Calculated properties

With LAK on r2SCAN geometries, we obtain for an H atom (neighbours Ga at 1.59 Å (which has 3 O), Zn at 2.13 Å (4 O), In at 2.21 Å (5 O); nearest O at 2.62 and 2.69 Å) at an O vacancy holding one H (charge -1; as H on metal; the missing O was bonded to 2 In, 1 Ga and 1 Zn; nearest metals Ga at 1.8 Å, Zn at 1.9 Å, In at 2.3 Å, In at 3.5 Å and In at 3.6 Å) in amorphous InGaZnO4 quenched at 270 K/ps (remark: such values missed their lab check, which had only other elements; a learned potential made the glass; metals trap two of the electrons, and in HSE06 such forms are almost never as stable as charge +1; includes a lasting rearrangement of the glass) a ²H quadrupole coupling C_Q (eQV_zz/h) of 0.072 MHz and an asymmetry parameter η of the electric field gradient tensor of 0.23.